First-principles data

Ca_Hf–Ta_Hf in monoclinic hafnium oxide (P2₁/c) (charge -2, spin 1/2, about C1 symmetry, nucleus: O with 1 Hf at 1.98 Å, 1 Ta at 1.99 Å and 1 Ca at 2.33 Å, 1.99 Å from the atom with the most spin) was studied in r2SCAN on HSE06 geometries (remark: the sign means little, as η is near 1), where its eQV_zz/h at the ¹⁷O nucleus equals -1.75 MHz.
Within transition-state theory with Eckart tunneling on CCSD(T)//ωB97X-D3(BJ), the reaction of Mo(NH₂)₂Cl₃ with NH₃ to form Mo(NH₂)₃Cl₂ and HCl in the gas phase (remark: the same calculation in ωB97M-V missed its lab check on rates; its basis overbinds saddles with such heavy atoms, so the barrier is probably too low) is found to have a log10 k at 100 °C (high-pressure limit, k in cm³ molecule⁻¹ s⁻¹) of -15.3, a log10 k at 200 °C (high-pressure limit, k in cm³ molecule⁻¹ s⁻¹) of -14.9, a log10 k at 300 °C (high-pressure limit, k in cm³ molecule⁻¹ s⁻¹) of -14.7 and a log10 k at 400 °C (high-pressure limit, k in cm³ molecule⁻¹ s⁻¹) of -14.5.
Within optB88-vdW//rev-vdW-DF2, CH₃OH on (131)-oriented C54 TiSi₂ with a mixed Si/Ti terminating layer (crystal axes chosen so that a < b < c) (remark: the same calculation in rev-vdW-DF2 missed its lab check on binding energies) is found to have a ΔG_ads (harmonic approximation, 200 °C, 10 Pa) of -0.17 eV, a ΔG_ads (harmonic approximation, 300 °C, 10 Pa) of 0.06 eV and a ΔG_ads (harmonic approximation, 400 °C, 10 Pa) of 0.29 eV.
Within rev-vdW-DF2, MoH2Cp2 adsorbed on Si-terminated tetragonal MoSi2(112) precovered with 7.3 H per nm² (A = 1.65 nm²) (remark: the surface itself rearranges) is found to have a smallest bond length between Mo of the adsorbate and Si of the surface of 2.96 Å, a smallest bond length between H of the adsorbate and Si of the surface of 1.89 Å, a longest Mo-C bond length in the adsorbate of 2.36 Å, a longest C-C bond length in the adsorbate of 1.44 Å and a longest Mo-H bond length in the adsorbate of 1.75 Å.
an N vacancy in the near-interface region of Si₃N₄ on polar-face GaN (3.4 Å deep in a-Si₃N₄ on Ga-face GaN (0001), interface 1) was studied in DFT (r2SCAN) (remark: one site in one model; shallow levels aren't counted), where its equilibrium charge state with E_F = E_VBM of GaN equals 1 e and its q (E_F at GaN CBM) equals 0.00 e.
a Ge vacancy near the interface of SiO2 on Ge(001) (3.4 Å into the Ge from interface 1, at a site bonded to 4 Ge) was studied in HISS (remark: one site in one model; one charge is only metastable; a nearby site is lower; a lower state of another sort isn't counted; not converged with the cell's size; the same calculation in HSE06 missed its lab check), where its trap energy E_T − E_V for the +1/0 transition, referenced to the Ge valence band equals -0.12 eV.
Within rev-vdW-DF2, the reaction Ru(PhEt)(chd)* → Ru(chd)* + PhEt* on Ru(10-15) precovered with 5.9 NH per nm² (1.69 nm² cell, PhEt: ethylbenzene, chd: 1,3-cyclohexadiene) (remark: this method missed its lab check on clean surfaces' barriers; the layer rearranges into a higher form than its reference, and a lower one may exist; the search may have missed a lower arrangement of the layer; the clean surface's value is doubtful) is found to have a coverage-induced shift of the transition-state energy from its clean-surface value, both relative to the gas phase of 2.91 eV.
Ga on As's site next to N on As's site in zinc-blende GaAs (F-43m) (charge 0, Cs symmetry) was studied in HSE06 at r2SCAN's lattice (remark: the ground state's spin is unsure; another spin is lower in r2SCAN), where its N–Ga separation averaged over 4 neighbours of the defect's nitrogen atom (64-site supercell, single-k-point sampling) equals 2.070 Å.
O trapped at a vacancy of Nb in NbSi2 (P6222) (O next to 3 Si, including the vacancy's formation, O taken from O2 gas, removed Nb referred to the pure element) was studied in r2SCAN+rVV10 on rescaled r2SCAN geometries (remark: not checked against measurements), where its heat of solution without zero-point correction equals 1.96 eV and its zero-point-corrected dissolution energy (zero-point term from r²SCAN) equals 1.99 eV.
In-doped α-Ga₂O₃ (space group R-3c), 1.56% In on the Ga sublattice, 6.5×10²⁰ cm⁻³ (non-SOC calculation, ordered array of neutral impurities, host at its undoped r2SCAN lattice constants) was studied in DFT (r2SCAN) (remark: the same calculation in HSE06 missed its lab check), where its computed shift in bandgap energy from the undoped to the doped crystal (host-like band edges) equals 0.004 eV.
Within ωB97M-V/C-PCM//B3LYP-D4 with no outer waters, the aqueous complexation of [Te(HO₂)(OH)₃] by H₂O₂ to produce [Te(HO₂)₂(OH)₂(H₂O)] (ligand, in any protonation state: peroxide) (remark: not checked against measurements, and ωB97M-V/SMD's mean absolute error on binding constants is 9.3 log units) is found to have a common logarithm of the reaction equilibrium constant at 25 °C of -0.4.
a single Ti adatom on bare TiN(111), ending in Ti was studied in transition-state theory on r2SCAN+rVV10 with rev-vdW-DF2's prefactor (remark: this method missed its lab check on barriers; the slab's magnetism may be an artefact; only a scale, as the barrier is under 3 kT), where its site-to-site jump frequency per path along the easiest direction at 250 °C equals 2.8e+11 s⁻¹ and its site-to-site jump frequency per path along the easiest direction at 400 °C equals 4.6e+11 s⁻¹.
Within r2SCAN+rVV10, Pb/1T-SnS₂ monolayer (single adatom) (remark: this method missed its lab check on barriers; may depend on the cell and k-mesh) is found to have a surface migration energy by the hopping mechanism, easiest direction of 0.273 eV.
The reaction Si-Si + H2 → Si-H + H-Si of one molecule with one Si-Si bond in Si₅₂N₅₆H₁₆ model of Si-rich a-SiN:H with 13% hydrogen content (one 2.37 Å Si–Si bond chosen for a low-energy product, attacked Si bonded to 3 N and 1 Si, leaving Si bonded to 3 N and 1 Si at 98°, 98° and 117° to the bond) was studied in rev-vdW-DF2 on r2SCAN+rVV10 geometries (remark: barely checked against measurements; the glass is a bond-switching model; probably about 0.2 eV too low, to judge by coupled cluster on molecules; the highest of 2 saddles), where its relative TS energy ΔE_TS (w.r.t. the gas-phase reactant and guest-free glass) equals 3.00 eV and its energy barrier relative to the most stable pre-reaction complex at the bond equals 3.07 eV.
Within r2SCAN ΔSCF on HSE06 geometries, an O atom (bonded to 2 Si at 1.61 to 1.63 Å with an angle of 136°; 3.4 Å from the defect's centre; 1.6 Å into the amorphous SiO2 from the interface) at a Ge dangling bond (backed by two Ge and one Si) (charge 0; spin moment 1 μB; 0.5 Å into the Si0.25Ge0.75 from the interface) in a stack of SiO₂/Si₀.₂₅Ge₀.₇₅(001) with the substrate at its relaxed lattice constant (remark: atoms' shifts narrowly missed their lab check; one small model of the interface; the alloy is an ordered stand-in; the mean of any spin-split line) is found to have an O 1s core-level shift relative to the same atom in the defect-free structure of -0.08 eV.
Within HISS, a Ge dangling bond (backed by three Ge) near the interface of GeO2 on Ge(001) (0.9 Å into the Ge from interface 1, total charge 0, reaction: Ge• + HCl → Ge-Cl + H) (remark: one path at one site in one model; an end point may not be fully relaxed; may include a change elsewhere in the stack; not checked against measurements) is found to have an E_a,fwd of 1.53 eV, a reverse activation energy of 0.39 eV and a reaction energy, ΔE of 1.15 eV.